{"formula": "c-boron nitride", "case": "Fe interstitial, charge state +2", "xc": "GGA-PBEsol", "remark": "from a small supercell, whose images affect the defect strongly", "distance from Fe to B (the 4 nearest B) [Å]": 1.81, "distance from Fe to N (the 3 nearest N) [Å]": 1.88, "distance from Fe to N (the 4th to 6th nearest N) [Å]": 1.92}
{"formula": "cubic boron arsenide", "sg": "#216", "case": "Fe interstitial, uncharged, 2 unpaired e⁻", "xc": "GGA-PBEsol", "remark": "from a small supercell, whose images affect the defect strongly", "distance from Fe to B (the 4 nearest B) [Å]": 2.11, "stretching force constant between Fe and B (the 4 nearest B) [eV/Å²]": 3.9, "distance from Fe to As (the 6 nearest As) [Å]": 2.46, "stretching force constant between Fe and As (the 6 nearest As) [eV/Å²]": 4.3}